{"formula": "double perovskite CoFeLa2O6", "sg": "R-3", "xc": "HSEsol", "largest local magnetic moment (spin contribution) [μB]": 4.118, "median optical transition energy [eV]": 8.117}
{"formula": "cubic NiUBa2O6", "sg": "Fm-3m", "xc": "DFT (LDA)", "largest local magnetic moment (spin contribution) [μB]": 1.445}
{"formula": "orthorhombic FeTl2Se2", "sg": "Ibam", "case": "with the lattice vectors of K2FeSe2", "xc": "DFT-PBEsol", "largest local magnetic moment (spin contribution) [μB]": 3.174}
{"formula": "monoclinic V2LaO6", "sg": "C2/m", "xc": "DFT-r2SCAN", "largest local magnetic moment (spin contribution) [μB]": 0.551}
{"formula": "rhombohedral Bi2FeSrO6", "sg": "R3", "case": "uud state", "xc": "DFT-r2SCAN", "largest local magnetic moment (spin contribution) [μB]": 4.002, "energy difference E − E(ferromagnetic start) [meV per Fe atom]": 5.787}
{"formula": "rhombohedral Co3CrS6", "sg": "R-3", "xc": "DFT-HSE06", "largest local magnetic moment (spin contribution) [μB]": 2.790}
{"formula": "hexagonal MnI3", "sg": "P6_3/mcm", "case": "90° spiral magnetic order", "xc": "DFT-HSE06", "largest local magnetic moment (spin contribution) [μB]": 4.193}
{"formula": "trigonal ZnCoBa2O2S2", "sg": "P3m1", "xc": "B3PW91", "largest local magnetic moment (spin contribution) [μB]": 2.571, "median optical transition energy [eV]": 9.515}
{"formula": "rhombohedral CuAcF6", "sg": "R-3m", "xc": "TASK", "remark": "not the ground state", "largest local magnetic moment (spin contribution) [μB]": 1.178}
{"formula": "trigonal MoCs2I6", "sg": "P-3m1", "xc": "M06-SX", "largest local magnetic moment (spin contribution) [μB]": 1.830}
{"formula": "monoclinic NbFeSr2O6", "sg": "C2/m", "case": "ε = +2.4% along [010], all other strain components zero", "xc": "DFT-HSE06", "remark": "not the ground state", "largest local magnetic moment (spin contribution) [μB]": 4.189, "strain energy Es [meV atom⁻¹]": 6.270, "axial stress under uniaxial loading (tensile positive) [GPa]": 6.657}
{"formula": "monoclinic FeRuSr2O6", "sg": "C2/m", "case": "ε = +1% along [100], all other strain components zero", "xc": "DFT-HSE06", "remark": "doubtful: two programs disagree under PBEsol", "largest local magnetic moment (spin contribution) [μB]": 4.149, "strain energy Es [meV atom⁻¹]": 1.138}